{"compound": "Cr2Ti4TaNbN8", "space_group": "C2/m", "method": "r2SCAN-L", "remark": "doubtful: it includes the strain energy of another functional's geometry", "energy of mixing from CrTi2NbN4 and CrTi2TaN4 in the P2/m structure [meV/atom]": -0.874}